nitrogen-on-oxygen substitutional defect in In2O3 (amorphous), at an O site with original In–O bond lengths of 2.07, 2.08 and 2.14 Å, E_F at the CBM, referenced to ½N2 and ½O2 / DD-PBE0 (remark: a learned potential made the glass; not checked against measurements, and a related check on crystals missed; one site in one model) / defect formation energy, q = +1 5.35 eV / defect formation energy, q = -1 4.39 eV
the gas-phase reaction cyclo[C(CH(CH3)2)CH2CH2CH(CH3)CH2CH] → cyclo[C(CH(CH3)2)CHCH2CH(CH3)CHCH] + H2 / r2SCAN-D4//PBE0-D3(BJ) (remark: not checked against measurements) / reaction enthalpy Δ_rH at T = 298 K 115.2 kJ/mol
corundum (Al2O3), Os incorporated on the Al sublattice (OsAl), total magnetization (μB): 1 for q = -4, 2 for q = -5, metastable minimum for q = -4 / r2SCAN meta-GGA (remark: one charge is never the lowest (negative U); the same atoms are lower as another defect; an unsure charge correction; such values missed their lab check) / relaxation energy in charge state -4, from the equilibrium geometry of charge state -5 1.65 eV / Huang-Rhys parameter for charge state -4, from the relaxed geometry of charge state -5 48 / effective phonon energy at charge -4, -4/-5 configuration coordinate 28 meV / relaxation energy in charge state -5, from the equilibrium geometry of charge state -4 1.97 eV / Huang-Rhys parameter for charge state -5, from the relaxed geometry of charge state -4 59 / effective phonon energy at charge -5, -4/-5 configuration coordinate 29 meV
first intermediate in the aqueous cleavage of the Si-Si bond of Si(GeH3)(SiH3)(OH)-SiH3 (a cluster model of SiGe) by OH⁻, 3 further explicit waters, etchant at 1 mol/L, associative path; at this point: adduct / ωB97M-V/SMD//B3LYP-D4 / bond order (Wiberg) of the Si–Si linkage to the departing fragment 0.92 / IAO charge on the central Si atom 0.86 e / charge of the departing Si atom in the intrinsic atomic orbital basis 0.29 e
LaNiSn2 (Cmcm), r2SCAN-relaxed structure, a < c < b / DFT (PBEsol) / specific Sharvin conductance, (111) plane 0.438 ×10¹⁵ S/m²
a-InGaZnO4 (low density, 5.53 g/cc), O atom (bonded to 1 In, 1 Ga and 1 Zn at 1.85 to 2.05 Å), defect-free quenched configuration #2 / HSE06 on r2SCAN geometries (remark: such values missed their lab check; a learned potential made the glass) / nuclear quadrupole coupling constant C_Q of ¹⁷O 4.77 MHz
gas-phase dissociative ionization e⁻ + AlH2(OSiMe3) → AlH(OSiMe3)⁺ (rearranged) + H + 2 e⁻ / r2SCAN-D4//ωB97X-D3(BJ) (remark: not checked against measurements) / E_th (thermochemical, 0 K) 9.89 eV
3-layer stack of BN in Ab Ba Ab stacking, stacking notation starts at the bottom, capitals mark anions / HSE06-D3(BJ) on r2SCAN+rVV10 geometries (remark: not checked against measurements) / electrostatic potential step Δφ across the slab (vacuum above minus below) 0.0 mV / OOP 2D polarization (positive when pointing up) 0.000 pC/m
gas-phase ion-pair formation e⁻ + Si(tBu)Cl2 → Si(tBu)Cl⁺ + Cl⁻ + e⁻ / CCSD(T)//ωB97X-D3(BJ) (remark: not checked against measurements) / E_th (thermochemical, 0 K) 7.96 eV
a-HfF4, ligand transfer F* + SiHCl(CH3)2 → Cl* + SiHF(CH3)2, which hands Cl to a top Hf atom (originally bonded to 6 F), lateral cell area of 1.39 nm² / r2SCAN+rVV10 (remark: one site of one small amorphous model) / chlorine-hafnium distance in the transition-state geometry, for the bond that forms 2.49 angstrom / silicon-fluorine distance in the transition-state geometry, for the bond that forms 2.02 angstrom / Si-Cl separation at the saddle point (bond broken in the reaction) 2.47 angstrom / F-Hf separation at the saddle point (bond broken in the reaction) 2.02 angstrom / ν_imag of the transition state (lower bound) 165 cm-1
Si-terminated fluorite CoSi2(111) / one sheet of h-BN / Si-terminated fluorite CoSi2(111) junction, listed from the bottom up, matched at 4:9:4 surface cells, close-packed rows parallel, the two leads twinned, taking the sheet's zigzag rows / rev-vdW-DF2 (remark: the same calculation in r2SCAN missed its lab check; an idealized interface) / work of adhesion (between the h-BN and the upper CoSi2) 0.34 J/m²
substrate-free HfO2 film 8 cation layers thick, cut parallel to the (-101) plane of the monoclinic P21/c crystal, 2-by-1 cell, both faces clean / r2SCAN+rVV10 (remark: not checked against measurements) / surface excess stress parallel to the cell edge of length 10.37 Å (positive values indicate tension) -2.22 N/m / in-plane surface stress normal to the 10.37 Å lattice vector (positive = tensile) 5.44 N/m / magnitude of the surface shear stress along the 10.37 Å cell edge 0.01 N/m
Zr2Si (I4/mcm), native Si interstitial (Si_i), in an interstitial hole (non-split), lowest formation energy among the sites found / RPBE + dilute-defect thermodynamics with r2SCAN vibrations (remark: not checked against measurements) / log10 of the equilibrium defect concentration per lattice site at 400 °C in the stoichiometric crystal -25.9 / log10 c_eq (per lattice site) at 400 °C, Si-rich by 0.2 at.% -16.7 / log10 c_eq (per lattice site) at 400 °C, Zr-rich by 0.2 at.% -38.4
F at an interstitial site in amorphous In-Ga-Zn oxide (In:Ga:Zn = 1:3:6 at. ratio), charge -1, as a fluoride ion, with F bonded to Zn at 2.07 Å, Ga at 2.17 Å, In at 2.26 Å, Zn at 2.27 Å / r2SCAN meta-GGA (remark: a learned potential made the glass) / harmonic wavenumber of the highest localised defect vibration (host immobilised) 358 cm-1 / Bader partial charge on that fluorine -0.81 e
P42/nmc ZrO2 containing 12.5 cation% La, 6.25 cation% Ce and compensating vacancies on 3.12% of O sites, stress-free, Zr26La4Ce2O62 SQS supercell, one configuration / r2SCAN meta-GGA (remark: not checked against measurements; the tetragonal cell is distorted, and is tetragonal only on average) / average high-frequency dielectric constant ε_∞ 5.08
P21/c HfO2 with 12.5% of the cations replaced by Dy, charge-balanced by O vacancies at 3.12% site concentration, stress-free, Hf28Dy4O62 SQS supercell, one configuration / HSE06 hybrid DFT (remark: not checked against measurements) / pseudocubic lattice parameter, shortest axis 5.175 angstrom / intermediate pseudo-cubic cell parameter 5.204 angstrom / longest pseudocubic lattice constant 5.331 angstrom
isolated neutral F–Si atom pair, lowest-lying state found, unrestricted orbitals / scalar-relativistic ωB97M-V (remark: unlike r2SCAN's) / N_α − N_β at R = 0.125 Å 1
clean Rh(111), N atom (bonded to 2 C and Ta, and to Rh of the surface; one of 3 alike) of intact adsorbed Ta(NMe2)5, θ = 1.01 nm⁻² / RPBE ΔSCF on r2SCAN+rVV10 geometries (remark: its lab check passed, but had no case like this; at best metastable, as a reacted form is lower) / N 1s core-level binding energy relative to E_F (calibrated against one experimental peak) 398.39 eV
rutile TiO2, (111) film clamped to the lattice of SnO2, space group Cc, the ideal rutile cell's axes a ≤ b / r2SCAN+rVV10 (remark: not checked against measurements) / a 4.740 angstrom / b 4.740 angstrom / lattice parameter c 2.960 angstrom / volume per formula unit 33.15 Å³ / maximum angular distortion of the unit cell from 90° 3.2 °
reaction Si2H6* + Br* → SiH3SiH2* + HBr* on Si-terminated ZrSi2(021) (axes c < a < b) / harmonic transition-state theory on optB88-vdW//rev-vdW-DF2 (remark: the same calculation in rev-vdW-DF2 missed its lab check on barriers; a pose with a barely broken bond is lower; probably too high; only an estimate, as no saddle converged) / log10 of the forward rate coefficient in s⁻¹ per surface site at 200 °C, for unit coverages of the reactants 3.1 / log10 of the forward rate coefficient in s⁻¹ per surface site at 300 °C, for unit coverages of the reactants 5.0 / log10 of the forward rate coefficient in s⁻¹ per surface site at 400 °C, for unit coverages of the reactants 6.3
zinc-blende ZnS(110), with one H2S for each top Zn, a third of them split into SH and H, O atom (in ClMoO2; bonded to Mo; accepting an H bond from S; one of 2 alike) of the adsorbed product of the step S-H* + MoO2Cl2 → S-MoO2Cl* + HCl, θ = 0.82 nm⁻² / r2SCAN on r2SCAN+rVV10 geometries (remark: the surface is metastable, as it has a lower form; the product may have lower forms) / ground-state Bader charge of O -0.87 e / max–min spread in initial-state O 1s chemical shifts among like atoms 0.06 eV
MgO, H interstitial (H_i), lowest-energy configuration for each charge state / r2SCAN meta-GGA (remark: not checked against measurements) / Ω_rel for q = -1 with E_F at the valence-band maximum 11.1 Å³ / relaxation volume for q = -1, E_F at the CBM 1.3 Å³ / strain derivative of the defect formation energy, dE_f/dε, for biaxial tension in the (001) plane, q = -1, E_F at the VBM -161 meV/% / strain derivative of the defect formation energy under uniaxial tension along [110], charge state -1, Fermi level at the VBM -76 meV/%
4H-SiC, Li incorporated on the Si sublattice (LiSi), 4H structure, k site of the Si sublattice, charge state 0, 2S = 3, directional average / r2SCAN + T-matrix and Boltzmann transport (remark: this method missed its lab check; leaves out scattering by the defect's spin or reorientation; the change in the bonds probably reaches beyond the atoms calculated) / number density of defects degrading the 300 K lattice thermal conductivity by 10% 4.8e+18 cm^-3 / number density of defects degrading the 300 K lattice thermal conductivity by 50% 7.2e+19 cm^-3
ZrAu4 (Pnma), r2SCAN-relaxed structure, b < a < c / DFT (PBEsol) / specific Sharvin conductance, (111) plane 0.383 ×10¹⁵ S/m²